Computed values

PtO (platinous oxide) in No. 225 by MACE-MPA-0 (machine-learned potential) -> energy difference ΔE with respect to the P42/m phase 722.8 meV atom⁻¹